Cd1 Mg2 O4 Zn1(010) slab in Cm, No. 8, 8.4 Å thick by DFT-HSE06 -> calculated direct gap Eg,dir 3.073 eV
Ge1 O4 Sn1(100) slab in I-4m2, No. 119, 5.8 Å thick by DFT-r2SCAN -> calculated direct gap Eg,dir 2.050 eV
Al1 As2 In2 Sb1(100) slab in Imm2, No. 44, 6.5 Å thick by RPBE -> calculated direct gap Eg,dir 0.737 eV
Si1 Sn1(0001) slab in R-3m, No. 166, H-capped slab of thickness 6.9 Å by DFT-PBEsol -> calculated direct gap Eg,dir 0.735 eV